First-principles data

crystal & symmetry & case & method & remark & result \\
\hline
Ti$_5$CN$_4$ & C2/m, no. 12 & - & PBEsol & - & density of states within about 0.4 eV of the Fermi level 0.361 states/eV per atom \\
Ru$_3$Ga$_4$ & C2/m, no. 12 & at a (100) biaxial strain of -0.5% & PBE & - & density of states within about 0.4 eV of the Fermi level 0.716 states/eV per atom \\
TiPtS$_4$ & P$\bar{3}$m1, no. 164 & Ti$_{\mathrm{S}}^{0}$ (next to 3 Ti), calculated in a cell of 24 atoms & GFN1-xTB (tight binding) & doubtful: it relaxed to a cell whose proportions differ from the given one's by over 8% & density of states within about 0.4 eV of the Fermi level 1.005 states/eV per atom \\
zeta′-Au$_5$Sn & R32, no. 155 & In$_{\mathrm{Sn}}$, site fraction 1/4 & LDA & doubtful & density of states within about 0.4 eV of the Fermi level 0.287 states/eV per atom \\
ordered W$_{0.5}$Mo$_{0.5}$N & R3, no. 146 & - & optB86b-vdW & - & density of states within about 0.4 eV of the Fermi level 0.451 states/eV per atom \\
Fe3Co4In & Pmmm & - & r2SCAN & - & density of states within about 0.4 eV of the Fermi level 0.288 states/eV per atom; spin polarisation near the Fermi level 3.44 %; largest spin moment on one atom 3.076 μB \\
Hf$_2$SSe$_2$Te & - & Nb$_{\mathrm{Hf}}$ (next to 2 S, 2 Se and 2 Te) in a sheet, 8.33% Nb doping & r2SCAN & - & density of states within about 0.4 eV of the Fermi level 0.248 states/eV per atom \\
NbSnS$_4$ & - & two-dimensional structure & PBEsol & - & density of states within about 0.4 eV of the Fermi level 0.342 states/eV per atom; mean in-plane Young's modulus of the sheet 65.54 N/m \\
α-Sn & Fd-3m & - & PBEsol & - & density of states within about 0.4 eV of the Fermi level 0.087 states/eV per atom \\
TlAl & R$\bar{3}$m, no. 166 & - & PBEsol & - & density of states within about 0.4 eV of the Fermi level 0.474 states/eV per atom \\
Ti$_2$HfCN$_2$ & P3m1, no. 156 & P$_{\mathrm{N}}$ (next to 3 Hf and 3 Ti), 25% P doping & LDA+SOC & - & density of states within about 0.4 eV of the Fermi level 0.330 states/eV per atom \\
Li$_2$F & P$\bar{3}$m1, no. 164 & O$_{\mathrm{F}}$, site fraction 1/9 & PBE & - & density of states within about 0.4 eV of the Fermi level 0.122 states/eV per atom \\